Calculated properties

compound; space group; case; method; result
Ca3PBr2Cl; P4/mmm; -; PBEsol; average electron effective mass 0.38 m0
Nb3In; P4/mmm; Ga_In defect, 1 in 8; SevenNet-0 (machine-learned potential); substitutional energy -0.52 eV